Simulation summary

r²SCAN+rVV10 + harmonic transition-state theory on rescaled rev-vdW-DF2 geometries and vibrations gives O diffusion toward the bulk at the Ru(0001) surface (weakest-bound atom of a 5.2 atoms/nm² O adlayer (3 per supercell), from its preferred adsorption site to its preferred subsurface site in the top 2.15 Å, others still adsorbed) (remark: not checked against measurements) a rate constant at 200 °C expressed as log₁₀(k/s⁻¹) of -28.8, a rate constant at 300 °C expressed as log₁₀(k/s⁻¹) of -21.5 and a rate constant at 400 °C expressed as log₁₀(k/s⁻¹) of -16.4.
transition-state theory on ωB97M(2)//PBE0-D3(BJ) with Lindemann falloff gives the gas-phase reaction (CH3)2NNH2 → CH3NCH2 + NH3 (remark: the same calculation in ωB97M-V missed its lab check on main-group rates) a log10 of the first-order rate constant in s⁻¹ at 300 °C under 100 Pa of N2 of -13.9.
BEEF-vdW + harmonic transition-state theory on rescaled rev-vdW-DF2 geometries and vibrations predicts that H diffusion toward the bulk at the Mo(110) surface (H coverage 1.8 atoms/nm², from the most stable surface site to the most stable subsurface site up to 2.15 Å deep, tunneling neglected) has a rate constant at 200 °C expressed as log₁₀(k/s⁻¹) of -3.3, a rate constant at 300 °C expressed as log₁₀(k/s⁻¹) of -0.4 and a rate constant at 400 °C expressed as log₁₀(k/s⁻¹) of 1.6.
rev-vdW-DF2 + harmonic transition-state theory gives indiffusion of atomic oxygen at the aluminum/rhodium-terminated RhAl(110) surface (5.3 O/nm² adlayer (4/cell), weakest-bound atom, subsurface ≤ 2.15 Å deep → 2.15–4.3 Å deep, most stable site of each range, rest on the surface) (remark: not checked against measurements) a rate constant at 200 °C expressed as log₁₀(k/s⁻¹) of -3.9, a rate constant at 300 °C expressed as log₁₀(k/s⁻¹) of -1.0 and a rate constant at 400 °C expressed as log₁₀(k/s⁻¹) of 1.1.